Calculated properties

## cubic W (Im3̄m, No. 229), step edge parallel to [01̄1] (vicinal tilt toward (100)) between (211) terraces, unreconstructed, one layer high
RPBE on rescaled PBEsol geometries results
remark: the same calculation in r2SCAN+rVV10 missed its lab check; depends on the convention for the terraces' area, here their perpendicular projection
isolated-ledge energy per unit length extrapolated from vicinal surfaces with 4.6–15.5 Å wide terraces: 138.3 meV/Å